First-principles data

| crystal | symmetry | theory | result |
|---|---|---|---|
| Mo2IrB2 | P4/mbm | PBEsol | calculated density 12.16 g/cm^3; D(EF) 0.42 per eV per atom |
| orthorhombic VNbB4 | Immm | r2SCAN | calculated density 6.01 g/cm^3; E_compound − E_competing phases 33 meV atom⁻¹; cohesive energy 6.71 eV per atom; D(EF) 0.29 per eV per atom |
| tetragonal IrRb3O4 | I4/mmm | r2SCAN | calculated density 5.32 g/cm^3 |
| Tl3AsTe3 | R3m | r2SCAN+rVV10 | calculated density 7.27 g/cm^3; cohesive energy 2.66 eV per atom |